Computed values

- BN2H7 in Pbcn: r2SCAN+rVV10 E(VB) − E(VB−1) 0.00 eV